Task: estimate the DFT (r2SCAN) result for interstitial N (N$_{i}$) in monoclinic gallium(III) oxide (q = +3) (remark: such values missed their lab check, which had only other elements; metastable, as the same atoms form a lower defect).
Answer: average change in gallium 2p binding energy from its perfect-crystal value for 2 atoms 2.3 Å from the defect center (initial-state approximation) 1.38 eV, initial-state shift in Ga 2p core-electron binding energy (ΔCEBE) from its perfect-crystal value, for a single atom 2.7 Å from the defect center 1.66 eV, initial-state shift in Ga 2p core-electron binding energy (ΔCEBE) from its perfect-crystal value, for a single atom 2.8 Å from the defect center 1.38 eV, average change in gallium 2p binding energy from its perfect-crystal value for 2 atoms 3.0 Å from the defect center (initial-state approximation) 1.29 eV and initial-state shift in Ga 2p core-electron binding energy (ΔCEBE) from its perfect-crystal value, for a single atom 4.1 Å from the defect center 1.35 eV